Simulation summary

1. In6GaP3As4 [R3m]: MACE-MPA-0+D3(BJ) (machine-learned potential) second-order elastic constant C44 20.56 GPa, νH 0.334, Vickers hardness HV from an empirical formula 3.618 GPa
2. Ti₃Nb₃Ge₂Si [P-62m, No. 189]: PET-MAD-S 1.6 (machine-learned potential) second-order elastic constant C44 95.36 GPa, highest Γ-point phonon frequency of the simulation cell 455.5 cm⁻¹, νH 0.265, polycrystalline longitudinal elastic wave velocity vl 6.348 km/s, speed of sound (shear waves, polycrystal) 3.591 km/s, Debye temperature from elastic constants 469.4 K
3. Al₂InP₂Sb [P3m1, No. 156]: SevenNet-0 (machine-learned potential) second-order elastic constant C44 18.83 GPa, νH 0.343, Vickers hardness HV from an empirical formula 3.219 GPa, polycrystalline longitudinal elastic wave velocity vl 4.775 km/s, speed of sound (shear waves, polycrystal) 2.337 km/s, Debye temperature from elastic constants 267.3 K
4. AlGa₅Y [P4/mmm, No. 123]: PET-OMAD-S (machine-learned potential) second-order elastic constant C44 21.12 GPa, νH 0.360
5. AlAg₈ [I4/mmm, No. 139]: EAM (force field) second-order elastic constant C44 44.54 GPa, νH 0.364, polycrystalline longitudinal elastic wave velocity vl 3.801 km/s, speed of sound (shear waves, polycrystal) 1.756 km/s, Debye temperature from elastic constants 229.1 K
6. HfCs₂BrCl₄I [I4mm, No. 107]: PET-OMat-S+D3(BJ) (machine-learned potential) second-order elastic constant C44 8.02 GPa, highest Γ-point phonon frequency of the simulation cell 302.2 cm⁻¹, energy of mixing ΔE_mix (reference states: Cs₂HfBr₅I and Cs₂HfCl₅I, both in space group I4mm) -1.808 meV atom⁻¹, νH 0.288, polycrystalline longitudinal elastic wave velocity vl 2.162 km/s, speed of sound (shear waves, polycrystal) 1.180 km/s
7. PtIr₄V₅ [P4/mmm, No. 123]: SevenNet-l3i5 (machine-learned potential) second-order elastic constant C44 138.0 GPa, νH 0.336, polycrystalline longitudinal elastic wave velocity vl 5.248 km/s, speed of sound (shear waves, polycrystal) 2.606 km/s, Debye temperature from elastic constants 360.8 K
8. WNi3 [I4/mmm]: MACE-MPA-0 (machine-learned potential) second-order elastic constant C44 141.9 GPa, νH 0.313, polycrystalline longitudinal elastic wave velocity vl 5.665 km/s, speed of sound (shear waves, polycrystal) 2.956 km/s, Debye temperature from elastic constants 429.5 K
9. Mo₃Ta₃C₄ [P4mm, No. 99]: PET-OMat-S (machine-learned potential) second-order elastic constant C44 73.07 GPa, νH 0.320, polycrystalline longitudinal elastic wave velocity vl 5.950 km/s, speed of sound (shear waves, polycrystal) 3.061 km/s, Debye temperature from elastic constants 442.0 K
10. Ni₃Pd₂PtFe₄ [P4mm, No. 99]: PET-OMat-S (machine-learned potential) second-order elastic constant C44 98.30 GPa, νH 0.318, polycrystalline longitudinal elastic wave velocity vl 5.133 km/s, speed of sound (shear waves, polycrystal) 2.652 km/s, Debye temperature from elastic constants 378.7 K
11. Cu₄Pt [I4/m, No. 87]: MEAM (force field) second-order elastic constant C44 70.99 GPa, νH 0.370, polycrystalline longitudinal elastic wave velocity vl 4.249 km/s, speed of sound (shear waves, polycrystal) 1.931 km/s, Debye temperature from elastic constants 279.3 K
12. ZnSr₂Ba [P4mm, No. 99]: PET-OMAD-S (machine-learned potential) second-order elastic constant C44 11.27 GPa, νH 0.205, polycrystalline longitudinal elastic wave velocity vl 2.761 km/s, speed of sound (shear waves, polycrystal) 1.681 km/s, Debye temperature from elastic constants 159.9 K